Computed values

formula  space group  functional  result
Mo2VReS8  Imm2  r2SCAN+D3(BJ)  volumetric mass density 5.413 g/cm3; avg. NN distance rNN 2.370 angstrom; unit-cell parameter a 3.139 angstrom; lattice parameter b 24.59 angstrom; cell parameter along the c axis 5.448 angstrom; average distance from Mo to its 6 nearest neighbors 2.394 angstrom
Ta4Mo3WN4  I4mm, no. 107  r2SCAN  volumetric mass density 13.96 g/cm3; avg. NN distance rNN 2.197 angstrom; unit-cell parameter a 4.360 angstrom; cell parameter along the c axis 15.67 angstrom; average distance from Mo to the nearest atom 2.191 angstrom; average distance from W to the nearest atom 2.194 angstrom
Cd6Zn6S9TeSe2  P31m, no. 157  r2SCAN  volumetric mass density 4.789 g/cm3; avg. NN distance rNN 2.411 angstrom; unit-cell parameter a 7.018 angstrom; cell parameter along the c axis 13.34 angstrom; average distance from Se to its 4 nearest neighbors 2.500 angstrom; average distance from Te to its 4 nearest neighbors 2.657 angstrom
CaMgFe6O10  Amm2, no. 38  r2SCAN  volumetric mass density 5.045 g/cm3; avg. NN distance rNN 2.014 angstrom; unit-cell parameter a 12.64 angstrom; lattice parameter b 2.959 angstrom; cell parameter along the c axis 9.846 angstrom; average distance from Ca to its 6 nearest neighbors 2.333 angstrom
Sc5P4Se  I4/m, no. 87  r2SCAN  volumetric mass density 3.710 g/cm3; avg. NN distance rNN 2.621 angstrom; unit-cell parameter a 8.458 angstrom; cell parameter along the c axis 5.352 angstrom; average distance from P to its 6 nearest neighbors 2.661 angstrom
Cs4MgP2  R-3m, no. 166  HSE06  volumetric mass density 3.171 g/cm3; avg. NN distance rNN 3.096 angstrom; unit-cell parameter a 6.277 angstrom; cell parameter along the c axis 28.45 angstrom; average distance from P to the nearest atom 2.379 angstrom
Ti3Rh3Pt3CuPd2  P-1, no. 2  r2SCAN  volumetric mass density 12.70 g/cm3; avg. NN distance rNN 2.660 angstrom; unit-cell parameter a 5.385 angstrom; lattice parameter b 5.453 angstrom; cell parameter along the c axis 6.674 angstrom; average distance from Pd to its 12 nearest neighbors 2.735 angstrom
Mo4Cr3WMn4Al4  P-43m  PBEsol  volumetric mass density 8.310 g/cm3; avg. NN distance rNN 2.553 angstrom; unit-cell parameter a 5.945 angstrom; average distance from Cr to its 8 nearest neighbors 2.561 angstrom; average distance from W to its 8 nearest neighbors 2.614 angstrom
Ti4Co3IrRh4  P2/c, no. 13  PBEsol  volumetric mass density 10.21 g/cm3; avg. NN distance rNN 2.549 angstrom; unit-cell parameter a 5.232 angstrom; lattice parameter b 7.544 angstrom; cell parameter along the c axis 8.292 angstrom; lattice angle β of the conventional cell 104.9 °
Sr4Te3S  Pm-3m, no. 221  PBEsol  volumetric mass density 4.668 g/cm3; avg. NN distance rNN 3.241 angstrom; unit-cell parameter a 6.481 angstrom; average distance from Te to its 6 nearest neighbors 3.241 angstrom; average distance from S to its 6 nearest neighbors 3.241 angstrom
Ba2SrCaSe2S2  P2/m, no. 10  HSE06  volumetric mass density 4.224 g/cm3; avg. NN distance rNN 3.079 angstrom; unit-cell parameter a 7.677 angstrom; lattice parameter b 4.412 angstrom; cell parameter along the c axis 7.697 angstrom; lattice angle β of the conventional cell 109.7 °
LiBaSr3Bi3O12  R-3m, no. 166  HSE06  volumetric mass density 6.950 g/cm3; avg. NN distance rNN 2.220 angstrom; unit-cell parameter a 11.87 angstrom; cell parameter along the c axis 7.202 angstrom; average distance from Ba to its 12 nearest neighbors 2.986 angstrom; average distance from Sr to its 12 nearest neighbors 2.950 angstrom
In4PAsBi2  Amm2  r2SCAN  volumetric mass density 6.292 g/cm3; avg. NN distance rNN 2.700 angstrom; unit-cell parameter a 4.498 angstrom; lattice parameter b 8.990 angstrom; cell parameter along the c axis 12.83 angstrom; average distance from Bi to its 4 nearest neighbors 2.868 angstrom
InGa3Al4N6P2  Cm, no. 8  r2SCAN  volumetric mass density 4.454 g/cm3; avg. NN distance rNN 2.002 angstrom; unit-cell parameter a 11.56 angstrom; lattice parameter b 6.808 angstrom; cell parameter along the c axis 6.670 angstrom; lattice angle β of the conventional cell 124.8 °
HgCu4P2  C2/m, no. 12  PBEsol  volumetric mass density 7.213 g/cm3; avg. NN distance rNN 2.337 angstrom; average distance from Hg to its 14 nearest neighbors 3.618 angstrom
Cu4MoW3O14  P1, no. 1  r2SCAN  volumetric mass density 6.968 g/cm3; avg. NN distance rNN 1.823 angstrom; unit-cell parameter a 6.044 angstrom; lattice parameter b 7.130 angstrom; cell parameter along the c axis 7.214 angstrom; average distance from Mo to its 4 nearest neighbors 1.871 angstrom